Computed values

crystal  symmetry  case  method  remark  result
tetragonal La2Ir4NiGe3  P-4m2, No. 115  Ag dopant on an Ir site (site 2 of 3), sublattice concentration 1/12  HSE06  -  mean density of states in a window of roughly ±0.4 eV centred on EF 0.476 states/eV per atom
monoclinic W3ReS2Se6  Pm, No. 6  neutral vacant Se site (site 1 of 6), 24-atom supercell  rVV10  doubtful: the cells may differ in a second way, such as a distortion that only some of them made, so their differences needn't come from the stated change  mean density of states in a window of roughly ±0.4 eV centred on EF 0.296 states/eV per atom
tetragonal Zr3NbAl12  P4mm, No. 99  Sn dopant on an Al site (site 2 of 8), sublattice concentration 1/24  PBEsol  -  mean density of states in a window of roughly ±0.4 eV centred on EF 0.335 states/eV per atom
tetragonal Fe13Co2Pt  P4/mmm, No. 123  -  PBEsol  -  mean density of states in a window of roughly ±0.4 eV centred on EF 0.787 states/eV per atom; spin polarization ratio near the Fermi energy -0.44 %; Voigt–Reuss–Hill shear modulus 94.95 GPa; E_VRH 246.5 GPa; C11 280.4 GPa; C12 164.1 GPa
Hf3ZrIn3  P63/m  neutral Zr interstitial, 28-atom cell  PBEsol  -  mean density of states in a window of roughly ±0.4 eV centred on EF 0.739 states/eV per atom
Zr3Ti3CoSe2  P-62m  Cl substituting for Se, 25% Cl  r2SCAN+rVV10  -  mean density of states in a window of roughly ±0.4 eV centred on EF 0.717 states/eV per atom
hexagonal PdAg15  P-6m2, No. 187  neutral Pd interstitial, 32-atom supercell  r²SCAN  -  mean density of states in a window of roughly ±0.4 eV centred on EF 0.278 states/eV per atom
hexagonal PtAg3  P-6m2, No. 187  Ni dopant on a Pt site, sublattice concentration 1/9  PBEsol  -  mean density of states in a window of roughly ±0.4 eV centred on EF 0.377 states/eV per atom
trigonal Hf2Ta3VC6  P3m1, No. 156  -  TM  -  mean density of states in a window of roughly ±0.4 eV centred on EF 0.302 states/eV per atom
orthorhombic Pd2Au5Zn  Pbam, No. 55  -  PBEsol  -  mean density of states in a window of roughly ±0.4 eV centred on EF 0.290 states/eV per atom
triclinic ordered PtS0.5Se0.75Te0.75  P1, No. 1  -  LDA  -  mean density of states in a window of roughly ±0.4 eV centred on EF 0.332 states/eV per atom
Fe2Ir9Rh  P4/mmm  neutral Rh vacancy, 48-atom cell  r2SCAN+rVV10  -  mean density of states in a window of roughly ±0.4 eV centred on EF 0.943 states/eV per atom; spin polarization ratio near the Fermi energy 13.13 %; maximum site-projected spin moment 3.225 Bohr magnetons
tetragonal WPd6Zn  P4/mmm, No. 123  -  WC  -  mean density of states in a window of roughly ±0.4 eV centred on EF 0.482 states/eV per atom
monoclinic NbWV2O8  Cm, No. 8  N dopant on an O site (site 4 of 8), sublattice concentration 1/24  r2SCAN+rVV10  -  mean density of states in a window of roughly ±0.4 eV centred on EF 0.235 states/eV per atom; spin polarization ratio near the Fermi energy 78.80 %; net spin magnetisation per cell 13.91 Bohr magnetons; maximum site-projected spin moment 1.726 Bohr magnetons
rhombohedral BaScB2O6  R-3, No. 148  -  r2SCAN+D3(BJ)-ATM  -  mean density of states in a window of roughly ±0.4 eV centred on EF 0.440 states/eV per atom
trigonal Sc3GaCN  P-3m1, No. 164  Cd dopant on a Ga site, sublattice concentration 1/6  HSEsol  -  mean density of states in a window of roughly ±0.4 eV centred on EF 0.404 states/eV per atom